{"formula": "Ra2PdO4", "sg": "I4/mmm", "xc": "r2SCAN meta-GGA", "reflectance at a wavelength of 450 nm [%]": 13, "reflectance at a wavelength of 550 nm [%]": 34, "reflectance at a wavelength of 633 nm [%]": 39, "reflectance at a wavelength of 650 nm [%]": 38}